crystal & space group & theory & lowest zone-centre optic mode frequency (negative when imaginary) [cm-1] \\
\hline
Cr₆MoNb & P4/mmm & SevenNet-l3i5 (machine-learned potential) & 137.3 \\